We ran r2SCAN meta-GGA on the N(i) defect in AlC3Zr4 (space group P6_3/mmc, no. 194) and found that its binding energy of one added N atom is 1.85 eV, its volume that one added N atom takes up is 0.3 Å³ and its change of the cell's net moment with one N atom added is 0.00 μB.

When delafossite CuAlO2 (space group R-3m) is calculated with r2SCAN meta-GGA, the density is 5.15 g/cm³, the energy above competing phases is -28 meV/atom and the cohesive energy is 5.58 eV/atom. Measurements on it find a density of 5.06 g/cm³ (delafossite).

We ran r2SCAN meta-GGA on the (10-12) surface of Ag2Ga2HfZr (space group P-6m2, no. 187) (remark: on the Ag side of (10−12), with the saddle 0.54 eV below the gas) and found that its barrier to splitting gaseous NH3 in r2SCAN is 0.00 eV.

We ran r2SCAN meta-GGA on Ga8Gd7LuO24 (space group Cm, no. 8) (remark: the magnetic order is undecided) and found that its net moment is 0.17 μB per atom.

We ran r2SCAN meta-GGA on the (112) surface of AlCoFe2 (space group Immm, no. 71) (remark: on (112), next to Co and Fe) and found that its energy of H2O's fragments side by side in r2SCAN is -1.32 eV.

When the (001) surface of Hf4MgN5 (space group I4/m, no. 87) is calculated with RPBE (remark: on (001), next to Hf and N), the barrier to splitting gaseous H2 in RPBE is 0.75 eV, the transition-state energy for splitting H2 in RPBE is 0.75 eV and the energy of H2's fragments side by side in RPBE is 0.56 eV.

When LuAP (AlLuO3) is calculated with HSE06 hybrid DFT, the calculated least direct gap is 7.84 eV.

When CaCd3O4 (space group Cmmm, no. 65) is calculated with r2SCAN meta-GGA, the energy of formation is -1.76 eV per atom.